{"formula": "a-InGaZnO4 (6.9 OH/nm²)", "case": "N atom (bonded to 2 C and Ta, and to Ga of the surface) of intact adsorbed Ta(NMe2)5, adsorbed at a surface density of 0.86 × 10¹⁴ per cm²", "xc": "PBEsol ΔSCF on r2SCAN+rVV10 geometries", "remark": "not checked against measurements; one small patch, and a learned potential made the glass; the surface is metastable, as it has a lower form; at best metastable, as a reacted form is lower", "core-level N 1s binding-energy shift (relative to N bonded to 2 C and Ta in gaseous Ta(NMe2)5, 1.45, 1.45 and 2.04 Å from its heavy neighbours) [eV]": 0.08}
{"formula": "SiO2 (amorphous, dried, strained and exposed Si, free OH: 1.4/nm²)", "case": "N atom (bonded to 3 C, and to Si of the surface) of intact adsorbed NMe3, adsorbed at a surface density of 0.69 × 10¹⁴ per cm²", "xc": "r2SCAN ΔSCF on r2SCAN+rVV10 geometries", "remark": "not checked against measurements; one small patch, and a learned potential made the glass; the surface is metastable, as it has a lower form", "core-level N 1s binding-energy shift (relative to N bonded to 3 C in gaseous NMe3) [eV]": 2.56, "initial-state part of the N 1s shift (relative to N bonded to 3 C in gaseous NMe3) [eV]": 3.69, "final-state (screening) part of the N 1s shift (relative to N bonded to 3 C in gaseous NMe3) [eV]": -1.13}
{"formula": "hydroxylated monoclinic HfO2(-111) surface (2.3 terminal OH/nm², 2.3 bridging OH/nm²)", "case": "N atom (in C3H9HfNO; bonded to 2 C and Hf) of the adsorbed product of the step (O)2Hf(NEtMe)2* + H2O → (O)2Hf(NEtMe)(OH)* + HNEtMe (earlier: Hf(NEtMe)4 binds at O-H and loses NEtMe as HNEtMe, then the grafted group loses NEtMe as HNEtMe to another O-H), adsorbed at a surface density of 0.76 × 10¹⁴ per cm²", "xc": "PBEsol ΔSCF on r2SCAN+rVV10 geometries", "remark": "not checked against measurements; the product may have lower forms", "N 1s core-electron binding energy (CEBE) relative to that of N with 2 C and one Hf as bonded neighbors in the free TEMAH molecule [eV]": -0.11}
{"formula": "beta-Si3N4", "sg": "P63/m", "case": "As-on-N substitution, charge 0, on the N site with 3 Si at 1.73 to 1.74 Å, atom: N with 3 Si at 1.75 to 1.76 Å, 4.8 Å from the defect", "xc": "HSE06 ΔSCF on r2SCAN geometries", "remark": "such values missed their lab check", "N 1s XPS chemical shift vs. the equivalent site in the defect-free crystal [eV]": 0.24, "N 1s core-level binding energy shift relative to the average over N sites in the perfect crystal [eV]": 0.34}
{"formula": "Cl–Si(100)(2×1) with one Si–Cl bond per dimer atom", "case": "N atom (bonded to 2 Si of the surface) of reacted NF3 (split into N (on Si) and 3 × F (on Si)), adsorbed at a surface density of 0.85 × 10¹⁴ per cm²", "xc": "PBEsol ΔSCF on r2SCAN+rVV10 geometries", "remark": "not checked against measurements; other products may be lower", "ΔBE(N 1s) vs. gas-phase NF3 (reference N bonded to 3 F) [eV]": -12.70}
{"formula": "Ir(111)-(2×2) with 0.25 ML of O in fcc sites", "case": "N atom (bonded to 3 F, and to Ir of the surface) of intact adsorbed NF3, adsorbed at a surface density of 0.98 × 10¹⁴ per cm²", "xc": "RPBE ΔSCF on r2SCAN+rVV10 geometries", "remark": "not checked against measurements; at best metastable, as a reacted form is lower", "ΔBE(N 1s) vs. N bonded to 3 F in gas-phase NF3, after adding the work function Φ of the adsorbate-free surface [eV]": -3.48}
{"formula": "Ru(0001) slab with H adatoms in threefold fcc sites at full monolayer coverage", "case": "N atom (in C10H31N5Ta, which has no bond to the surface; bonded to 2 C and Ta; N-C 1.44 to 1.45 Å, N-Ta 2.02 Å) of reacted Ta(NMe2)5 (turned into C10H31N5Ta (with H from the slab, with no bond to the surface)), adsorbed at a surface density of 0.99 × 10¹⁴ per cm²", "xc": "PBEsol ΔSCF on r2SCAN+rVV10 geometries", "remark": "not checked against measurements; other products may be lower; the hole is probably overscreened in this small cell; a charge-transfer final state, so the main line may lie higher", "ΔBE(N 1s) vs. the mean BE of inequivalent N atoms bonded to 2 C and Ta in Ta(NMe2)5(g), after adding the work function Φ of the adsorbate-free surface [eV]": 1.53}
{"formula": "GaN", "case": "pair made of a B-on-Ga substitution and a H interstitial defect, charge +1, atom: N with 1 B at 1.52 Å and 3 Ga at 2.03 to 2.05 Å, 1.5 Å from the defect", "xc": "HSE06 ΔSCF on r2SCAN geometries", "remark": "such values missed their lab check", "N 1s core-level shift relative to the perfect crystal [eV]": 0.99}
{"formula": "AlN", "case": "pair made of a Zn-on-Al substitution and a H interstitial defect, charge 0, atom: N with 3 Al at 1.85 to 1.88 Å and 1 Zn at 1.94 Å, 1.9 Å from the defect", "xc": "PBEsol ΔSCF on r2SCAN geometries", "remark": "such values missed their lab check", "N 1s core-level shift relative to the perfect crystal [eV]": -0.27}
{"formula": "cubic BN", "case": "antisite B on the N sublattice, charge +2, atom: N with 4 B at 1.49 to 1.64 Å, 2.5 Å from the defect", "xc": "HSE06 ΔSCF on r2SCAN geometries", "remark": "such values missed their lab check", "N 1s core-level shift relative to the perfect crystal [eV]": 1.60}
{"formula": "0.5 ML O(3-fold hollow)/Mo(110)-(2×1)", "case": "N atom (in H3N2; bonded to H and N, and to 2 Mo of the surface) of the adsorbed product of the step N2H4 → NHNH2* + H* (N2H4 dissociates at a bond to H), adsorbed at a surface density of 0.89 × 10¹⁴ per cm²", "xc": "RPBE ΔSCF on r2SCAN+rVV10 geometries", "remark": "not checked against measurements; the product may have lower forms", "N 1s binding energy shift with respect to N bound to 2 H and another N in gaseous N2H4 (adsorbate-free surface's work function added) [eV]": -1.78}